Computed values

Q: What does r²SCAN give for an O atom (bonded to 4 In; 2.97 Å from the defect) at an O vacancy (charge 0; the missing O was bonded to 2 In and 1 Ga; nearest metals In at 2.4 Å, In at 2.5 Å, Ga at 3.1 Å, Ga at 3.4 Å and In at 3.5 Å) in low-density amorphous InGaZnO4 (5.24 g/cm³) (remark: not checked against measurements; a learned potential made the glass; with the core hole its sign may differ)?
A: The initial-state O 1s binding-energy shift (relative to its element's mean in the defect-free film) is 0.18 eV and the initial-state O 1s binding-energy shift (relative to the same atom without the defect) is 0.17 eV.